When AlCoMn2 (F-43m) is calculated with DFT-r2SCAN, the perceptual lightness L* is 78, the a* is -2, the yellowness (b*) is 4 and the CIE 1976 a,b chroma is 5. When Al4Ba2Ge3Si (P-4m2) is calculated with DFT-r2SCAN, the perceptual lightness L* is 78, the a* is 1, the yellowness (b*) is -4 and the CIE 1976 a,b chroma is 4. When Au5AgPd4 (P4/mmm) is calculated with DFT-r2SCAN, the perceptual lightness L* is 82, the a* is 1, the yellowness (b*) is 7 and the CIE 1976 a,b chroma is 7. When AgHf2ScN (P4/mmm) is calculated with DFT-r2SCAN, the perceptual lightness L* is 74, the a* is 1, the yellowness (b*) is -3 and the CIE 1976 a,b chroma is 4. When URuH5 (Immm) is calculated with DFT-r2SCAN, the perceptual lightness L* is 60, the a* is 12, the yellowness (b*) is 0.00 and the CIE 1976 a,b chroma is 12. We ran DFT-r2SCAN on InZn2Au4 (Cmcm) and found that its perceptual lightness L* is 91, its a* is 0.00, its yellowness (b*) is 0.00 and its CIE 1976 a,b chroma is 0.00. We ran DFT-r2SCAN on Rh2FeV (P4/mmm) and found that its perceptual lightness L* is 85, its a* is -1, its yellowness (b*) is -1 and its CIE 1976 a,b chroma is 2. When Rh3Y2Sb (P6_3/mmc) is calculated with DFT-r2SCAN, the perceptual lightness L* is 81, the a* is -3, the yellowness (b*) is 4 and the CIE 1976 a,b chroma is 5.